According to DFT-r2SCAN, an oxygen vacancy near the a-Al2O3/β-Ga2O3(-201) interface (1.4 Å from interface 1 on the amorphous Al2O3 side) (remark: one site in one model; a metastable level in HSE06; the same calculation in HSE06 missed its lab check) has a transition level above valence band of β-Ga2O3 (+1/0) of 2.69 eV.
At the DFT-HSE06 level, an oxygen vacancy near the a-SiO2/β-Ga2O3(010) interface (d = 5.8 Å from interface 1 into a-SiO2, local coordination 2 × Si) (remark: one site in one model; a metastable level; includes a wider rearrangement of the stack; not converged with the cell's size; this method missed its lab check) shows a transition level above valence band of β-Ga2O3 (+2/+1) of 3.11 eV, a transition level below conduction band of β-Ga2O3 (+2/+1) of 1.09 eV, a transition level above valence band of amorphous SiO2 (+2/+1) of 3.39 eV and a transition level below conduction band of amorphous SiO2 (+2/+1) of 4.08 eV.